Calculated properties

formula & space group & functional & result \\
\hline
K2VBr4Cl2 & C2/m & HSE & sizes of the largest moments within atomic spheres (V) 0.96 μB \\
La5Sn2Ge & No. 55 & r²SCAN & magnetisation 0.12 T; spin polarisation at Fermi level 45 % \\
Mg4IrPtGe2 & P-6m2 & r²SCAN & plasma frequency 4.42 eV; rms Fermi velocity 8.95 ×10⁵ m/s; resistivity times mean free path 23.3 ×10⁻¹⁶ Ω m²; lowest plasma frequency 0.67 eV; highest plasma frequency 5.39 eV; resistivity times mean free path along best axis 15.7 ×10⁻¹⁶ Ω m² \\
Sc3MgAu4 & R-3m & r²SCAN & reflectance (450 nm) 36 %; reflectance (550 nm) 41 %; reflectance (633 nm) 59 %; reflectance (650 nm) 63 % \\